ωB97M-V with measured sublimation enthalpies and rev-vdW-DF2's formation energy of the solid predicts that the net deposition reaction Mo(CO)6 (g) + 2 SiH2I2 (g) -> MoSi2 (s) + 6 CO (g) + 4 HI (g) (remark: this method missed its lab check) has a ΔrH(298 K) of 2.97 eV.

r²SCAN+rVV10 gives a free-standing (201) film of 12 cation layers cut from antipolar orthorhombic (Pbca) HfO2 (indexed on a 10.0 × 5.2 × 5.0 Å cell, bare) (remark: the same calculation in HSE06 missed its lab check; the k-mesh can miss a band edge) an ionisation potential from the bulk valence band maximum averaged over the two faces of 6.43 eV.

r²SCAN gives an O atom (bonded to 3 Ga; 3.80 Å from the defect) at an O vacancy (charge 0; the missing O was bonded to 3 Ga; nearest metals Ga at 1.2 Å, Ga at 1.9 Å, Ga at 2.5 Å, Ga at 3.3 Å and Ga at 3.4 Å) in non-crystalline Ga2O3 (remark: such values missed their lab check; a learned potential made the glass; includes a lasting rearrangement of the glass) a nuclear quadrupole coupling constant C_Q of ¹⁷O of 3.54 MHz and an EFG tensor asymmetry of 0.71.

HSE06 predicts that a Si dangling bond back-bonded to three Si atoms near the interface of a Si(001)/SiO2/HfO2 stack (0.6 Å into the Si from interface 4, the lower (001) face of Si against SiO2, total charge 0, reaction: Si• + H2 → Si-H + H) (remark: one path at one site in one model; the released atom ends up bonded, not free; an end point may not be fully relaxed; the path dips below its end; this method missed its lab check) has a ΔE = E_final − E_initial of 0.34 eV.

transition-state theory on CCSD(T)//PBE0-D3(BJ) gives the gas-phase reaction CrO2Cl2 + NH3 → CrO2Cl(NH2) + HCl (remark: not checked against measurements; the program warned about an electronic state; the barrier from the reactants' complex may be much higher) a log10(k′/s⁻¹), with k′ the pseudo-first-order rate constant at 100 Pa co-reactant and 200 °C of -5.4, a log10(k′/s⁻¹), with k′ the pseudo-first-order rate constant at 100 Pa co-reactant and 300 °C of -4.0 and a log10(k′/s⁻¹), with k′ the pseudo-first-order rate constant at 100 Pa co-reactant and 400 °C of -3.0.

ωB97M-V without VV10//ωB97X-D3(BJ) predicts that gaseous GaMe(iPr) (name: isopropyl(methyl)gallium) (remark: not checked against measurements) has a mean static electronic polarisability of 13.7 Å3.

r²SCAN+rVV10 predicts that a short-circuited metal-ferroelectric-metal capacitor with (001)-oriented Pca21 Hf0.5Zr0.5O2 and CoAl(110) electrodes (8 cation planes thick, ordered alloy, CsCl-type CoAl strained to fit the film, abrupt single-domain model, polarization counted from cubic fluorite, polarized from bottom to top, with one O moved from the film's outermost layer into the electrode at the bottom interface, one per 79 Å², neutral cell, planes counted from the interface that the polarization points away from) (remark: not checked against measurements; the electrode is strained by up to 6.9%) has a layer-resolved density of states at EF for cation layer 7 of 0.0042 per eV per cation and a layer-resolved density of states at EF for cation layer 8 of 0.066 per eV per cation.

HSE06 (relaxed in HSE06) + transition-state theory with r²SCAN prefactors predicts that H interstitial in low-density amorphous InGaZnO4 (5.24 g/cm³) (168-atom sample no. 4) (remark: a learned potential made the glass; the activation energy is too high, to judge by measurements) has a log10 of the defect diffusion coefficient in cm²/s for charge state +1 at 100 °C of -19.1, a log10 of the defect diffusion coefficient in cm²/s for charge state +1 at 200 °C of -15.6, a log10 of the defect diffusion coefficient in cm²/s for charge state +1 at 300 °C of -13.3 and a log10 of the defect diffusion coefficient in cm²/s for charge state +1 at 400 °C of -11.7.

ωB97M-V/C-PCM//B3LYP-D4 gives the aqueous cleavage of the Si-Si bond of SiH2(SiH3)-SiH3 (a cluster model of silicon) by HCl (3 further explicit waters, etchant at 1 mol/L, its parts already together, direct path with no adduct) (remark: this method missed its lab check) a largest free energy barrier at 25 °C measured from the reactants or any preceding minimum of 131.1 kJ mol⁻¹ and a common logarithm of the transition-state theory (TST) rate per bond per second with 1 molar pre-associated etchant at 25 °C of -10.2.

ωB97X-D3(BJ) gives gaseous V(OH)4⁺ (singlet, cation of: tetrahydroxovanadium) a vanadium–oxygen distance (centre to ligand) of 1.693 Å, a smallest angle subtended at vanadium by two bonded oxygen atoms of 107 deg and a maximum O–V–O valence angle of 111 deg.

PBEsol on HSE06 geometries gives Ga(N) in wurtzite GaN in P63mc (charge -1, spin 1/2, about Cs symmetry, nucleus: Ga with 3 N at 1.94 to 1.99 Å and 1 Ga at 2.22 Å, 2.22 Å from the atom with the most spin, mean of 2 alike) a ⁶⁹Ga nuclear quadrupole coupling eQV_zz/h of -16.3 MHz and an atomic spin population (Voronoi partitioning) of 0.062 electrons.

ωB97M-V//ωB97X-D3(BJ) gives gaseous MnF⁺ (cation of: manganese monofluoride) a spin degeneracy of the electronic ground state of 6.